Computed values

gas-phase reaction Si(NMe2)3(O2CH) → SiH(NMe2)3 + CO2 by ωB97M(2)//PBE0-D3(BJ) (remark: not checked against measurements) => enthalpy of reaction at 298 K 86.8 kJ/mol
gas-phase reaction cyclo[C(C(CH2)(CH3))CHCHC(CH3)CHCH] → cyclo[C(C(CH2)2)CHCHC(CH3)CHCH] + H by PBE0-D3(BJ) => enthalpy of reaction at 298 K 352.4 kJ/mol, reaction entropy change, ΔSr, at 298 K and 1 bar 110 J/(mol K)
the gas-phase ligand exchange Ti(CH3)2Cp2 + AlH3 → TiH(CH3)Cp2 + AlH2(CH3) by ωB97M-V//ωB97X-D3(BJ) (remark: not checked against measurements) => ΔH_rxn at 298 K -36.3 kJ/mol, ΔG_rxn (100 °C, 1 bar) -52.6 kJ/mol, ΔG_rxn (200 °C, 1 bar) -56.4 kJ/mol, ΔG_rxn (300 °C, 1 bar) -60.1 kJ/mol, ΔG_rxn (400 °C, 1 bar) -63.8 kJ/mol
gas-phase reaction Co(EtCp)2 + H2 → Co(EtCp)H + EtCpH by r2SCAN-D4//PBE0-D3(BJ) (remark: not checked against measurements; the functionals disagree widely; a ground state's spin is unsure) => enthalpy of reaction at 298 K 200.5 kJ/mol
gas-phase oxidative addition Ir(hfac)(CO) + NH3 → IrH(hfac)(NH2)(CO), hfac: hexafluoroacetylacetonate by PW6B95-D3(BJ)//ωB97X-D3(BJ) (remark: the same calculation in ωB97M-V missed its lab check on transition metals' reaction enthalpies; a species has a lower, rearranged form) => ΔH_rxn at 298 K -128.7 kJ/mol
gas-phase reaction SiBr4 + H2O → SiBr3(OH) + HBr by r2SCAN-D4//PBE0-D3(BJ) => enthalpy of reaction at 298 K -24.2 kJ/mol
gas-phase reaction Al(N(CH3)2)2(EtCp) → Al(cyclo[C(CHCH3)CHCHCHCH])(N(CH3)2) + HN(CH3)2 by PBE0-D3(BJ) (remark: not checked against measurements) => enthalpy of reaction at 298 K 227.4 kJ/mol, reaction entropy change, ΔSr, at 298 K and 1 bar 184 J/(mol K)
vapor-phase conversion of WCl6 to W(CH3N(CH3)NH)Cl5 by protonolysis with (CH3)2NNH2 (byproduct HCl) by PW6B95-D3(BJ)//ωB97X-D3(BJ) (remark: the same calculation in ωB97M-V missed its lab check on transition metals' reaction enthalpies) => ΔH_rxn at 298 K -59.7 kJ/mol